Computed values

amorphous SiO2 with 4.1 OH per nm², reaction OH* + BuPO3H2 → O2P(OH)Bu* + H2O (BuPO3H2 = butylphosphonic acid), 1.45 nm² cell / r2SCAN+rVV10 (remark: this method missed its lab check on barriers; one patch of a glass that a learned potential made; the slab has a lower form) / activation barrier relative to the adsorbed state 0.97 eV / apparent barrier (transition state vs. separated reactants) -0.66 eV
otherwise Cl-passivated Si(001)-2×1 surface, reaction PH3(g) → PH2* + H* (dissociative adsorption) at the two atoms of one dimer (bare Si and bare Si), A = 2.36 nm² per surface cell / HSE06-D3(BJ)//r2SCAN+rVV10 (remark: r2SCAN+rVV10 missed its lab check on barriers) / E_a from the adsorbed state 0.76 eV / apparent activation energy (TS relative to the separated reactants) -0.87 eV / energy barrier of the reverse step 1.74 eV